With r2SCAN on HSE06 geometries, we obtain for the Rh_Hf defect in monoclinic HfO₂ (P2₁/c) (charge -2, spin 1/2, about C1 symmetry, nucleus: O with 3 Hf at 2.07 to 2.12 Å, 2.81 Å from the atom with the most spin) (remark: in a test radical the isotropic part was over 25% off the all-electron value) a ¹⁷O isotropic hyperfine coupling constant of -4.08 MHz and an A_dip(¹⁷O) (A∥ = A_iso + 2A_dip) of -1.13 MHz. Calculations on C on Al's site next to La on Al's site in alpha-Al2O3 (R-3c) (charge -2, spin 1/2, about C1 symmetry, nucleus: O with 1 C at 1.41 Å, 2 Al at 1.87 to 1.91 Å and 1 La at 2.19 Å, 1.41 Å from the atom with the most spin) with DD-PBE0 on HSE06 geometries yield a ¹⁷O isotropic hyperfine coupling constant of -11.1 MHz, an A_dip(¹⁷O) (A∥ = A_iso + 2A_dip) of -9.88 MHz, a ¹⁷O quadrupole coupling constant of -7.38 MHz and a local spin population from Voronoi analysis of 0.056 electrons. Calculations on the Pt_Zr defect in monoclinic ZrO₂ (P2₁/c) (charge -1, spin 1/2, about C1 symmetry, nucleus: O with 1 Pt at 2.15 Å and 3 Zr at 2.16 to 2.39 Å, 2.15 Å from the atom with the most spin) with hybrid DFT (HSE06) (remark: this charge is never the stable one) yield a ¹⁷O isotropic hyperfine coupling constant of -10.4 MHz, an A_dip(¹⁷O) (A∥ = A_iso + 2A_dip) of -2.14 MHz, a ¹⁷O quadrupole coupling constant of -4.12 MHz, a ηQ of 0.14, a local spin population from Voronoi analysis of 0.010 electrons and a s-projected spin magnetization within the atom's PAW sphere of 0.001 electrons. Calculations on the Pt_Hf defect in HfZrO₄ (Pc) (polar orthorhombic phase, Hf and Zr in alternate (001) planes, charge -1, spin 1/2, about C1 symmetry, nucleus: O with 2 Zr at 1.99 to 2.09 Å and 1 Pt at 2.20 Å, 2.2 Å from the atom with the most spin) with r2SCAN on HSE06 geometries (remark: in a test radical the isotropic part was over 25% off the all-electron value) yield a ¹⁷O isotropic hyperfine coupling constant of -104 MHz and an A_dip(¹⁷O) (A∥ = A_iso + 2A_dip) of -32.7 MHz.